formula  space group  functional  result
rhombohedral SrZrSb2  R-3m  PET-OMAD-S (machine-learned potential)  C44 46.83 GPa; Poisson's ratio (Hill) 0.280; polycrystalline P-wave velocity 3.970 km/s; vt (polycrystal) 2.193 km/s; elastic-constant Debye temperature TD 236.3 K
tetragonal Cd3Hg2S3Te2  I-4m2  PET-OMAD-S (machine-learned potential)  C44 11.80 GPa; Poisson's ratio (Hill) 0.390; polycrystalline P-wave velocity 3.232 km/s; vt (polycrystal) 1.374 km/s; elastic-constant Debye temperature TD 151.4 K
rhombohedral LiGeP  R3m  PET-OMat-S (machine-learned potential)  C44 25.23 GPa; Poisson's ratio (Hill) 0.135; polycrystalline P-wave velocity 4.939 km/s; vt (polycrystal) 3.208 km/s; elastic-constant Debye temperature TD 394.2 K
trigonal Sr2SI2  P-3m1  PET-OMat-S+D3(BJ) (machine-learned potential)  C44 7.72 GPa; Poisson's ratio (Hill) 0.273